Calculated properties

## trigonal CsYS2O8 in P-3m1
DFT (PBEsol) results
remark: without LO-TO splitting
highest-frequency Γ mode without LO–TO splitting: 1260 1/cm

## trigonal HfW3Se7Te in P3m1
rVV10 results
bulk modulus: 47 GPa

## orthorhombic Hf4PdAg in Cmmm
r2SCAN+SOC results
calculated band gap: 0.00 eV

## monoclinic FeNi2Te4 in C2/m, at 10 GPa
DFT (PBEsol) results
cell volume per atom: 17.7 Å³ per atom

## trigonal In5GaSb6 in P31m
DFT (PBEsol) results
bulk modulus: 44 GPa

## La2OTe2 in Ibam, on the lattice of La2OSe2
DFT (PBEsol) results
DOS within ~0.2 eV of EF: 0.059 states/eV per atom

## monoclinic ordered ScAl0.5In1.5Se3 in Cm
DFT (r2SCAN) results
remark: doubtful: the cells may differ in a second way, such as a distortion that only some of them made, so their differences needn't come from the stated change
cell volume per atom: 26.4 Å³ per atom

## orthorhombic Nb4PdAg in Cmmm, in the unit cell of Zr4PdAg
DFT (PBEsol) results
remark: without LO-TO splitting
highest-frequency Γ mode without LO–TO splitting: 116 1/cm

## LaHS2 in P21/m
HISS results
remark: doubtful
hole effective mass mh* harmonically averaged over directions: 0.673 mₑ

## tetragonal Ru3AgCu2 in P4/mmm
hybrid DFT (HSE06) results
cell volume per atom: 13.6 Å³ per atom

## orthorhombic ordered Sr0.25Ca0.75AuSb in Fmm2
hybrid DFT (HSE06) results
DOS within ~0.4 eV of EF: 0.198 states/eV per atom

## tetragonal HfPt2Ag in I4/mmm
hybrid DFT (HSE06) results
cell volume per atom: 16.6 Å³ per atom

## orthorhombic La2Ga3Ge in Pmm2
r2SCAN+SOC results
formation energy: -0.85 eV per atom

## orthorhombic ordered Sn0.1Ge0.3Si0.6 in Imm2, biaxial ε∥ = -3%, (100) plane
DFT (r2SCAN) results
E(ε) − E(0): 23.63 meV per atom
mean in-plane stress (negative in compression): -5.540 GPa

## MoCo in P4/mmm, +2% biaxial strain in the (001) plane
DFT (r2SCAN) results
unit-cell parameter a: 2.678 Å
cell parameter along the c axis: 3.616 Å
ρ: 9.921 g cm⁻³
average nearest-neighbor distance: 2.618 Å
shortest bond length from Mo to its first coordination sphere: 2.618 Å
distance from molybdenum to the furthest atom in its first coordination sphere: 2.678 Å

## TiZr2Zn3 in P4/mmm
PET-OMat-S (machine-learned potential) results
formation energy: -0.26 eV per atom

## hexagonal Ti4In3 in P6/mmm
PET-MAD-S 1.6 (machine-learned potential) results
remark: without LO-TO splitting
highest-frequency Γ mode without LO–TO splitting: 300 1/cm

## tetragonal ScNbMoGa in P4mm, biaxial ε∥ = +1%, (110) plane
DFT (r2SCAN) results
DOS within ~0.2 eV of EF: 0.646 states/eV per atom
avg. Fermi velocity vF: 3.431 10⁵ m/s
E(ε) − E(0): 2.014 meV per atom
mean in-plane stress (negative in compression): 1.836 GPa

## rhombohedral BaCu2Al in R-3m, +0.75% [0001] uniaxial strain
DFT (LDA) results
cell volume per atom: 21.6 Å³ per atom

## tetragonal dizinc stannate (Zn2SnO4) in I4_1/amd, at 9 GPa
hybrid DFT (HSE06) results
calculated band gap: 2.78 eV

## tetragonal Ru2AuAl3 in P4/mmm
DFT (r2SCAN) results
DOS within ~0.2 eV of EF: 0.208 states/eV per atom
direction-averaged Drude plasma frequency: 5.290 eV
Drude ħω_p (ab-plane component): 5.746 eV
Drude plasma frequency for light polarized along c: 4.233 eV
direction-averaged ρλ: 15.23 10⁻¹⁶ Ω m²
ab-plane ρ × λ: 12.69 10⁻¹⁶ Ω m²

## GeBi2Se4 in R-3m, at 0.5 GPa
rVV10 results
remark: without LO-TO splitting
highest-frequency Γ mode without LO–TO splitting: 174 1/cm

## InGaAlAs3 in C2221
DFT (LDA) results
formation energy: -0.34 eV per atom

## orthorhombic ordered YNaSTe0.5Se0.5 in Amm2
hybrid DFT (HSE06) results
formation energy: -1.79 eV per atom

## hexagonal Ti2RhC in P6_3/mmc
HSEsol+SOC results
DOS within ~0.2 eV of EF: 0.344 states/eV per atom

## HfNiZn2 in F-43m, on the lattice of HfPdZn2
DFT (r2SCAN) results
average nearest-neighbor distance: 2.737 Å
average nearest-neighbor distance at the 8-coordinate Ni site: 2.737 Å

## tetragonal Al2TeSe4 in I4/m, -2% [110] uniaxial strain
DFT (PBEsol) results
E(ε) − E(0): 1.282 meV per atom
stress along the uniaxial loading direction (positive for tension): -0.837 GPa

## tetragonal NbRh2Al3 in P4/mmm, biaxial ε∥ = +2%, (001) plane
DFT (PBEsol) results
remark: without LO-TO splitting
highest-frequency Γ mode without LO–TO splitting: 386 1/cm

## RhSbSe in P213, at 10 GPa
DFT (PBEsol) results
remark: without LO-TO splitting
highest-frequency Γ mode without LO–TO splitting: 277 1/cm

## monoclinic ordered Ba2Si0.5Ge0.5S2Se2 in Pm, +0.75% [010] uniaxial strain
MACE-MPA-0 (machine-learned potential) results
cell volume per atom: 30.6 Å³ per atom

## tetragonal HfZr4Cu in P4/mmm
DFT (PBEsol) results
formation energy: -0.04 eV per atom

## orthorhombic ordered In0.25Al0.75P0.75As0.25 in Pmm2, biaxial ε∥ = +1.5%, (001) plane
r2SCAN+D3(BJ) results
min. optical phonon freq. at Γ (imag. as negative): 76.61 1/cm
average high-frequency dielectric constant: 8.067
static refractive index n(0) averaged over directions: 2.840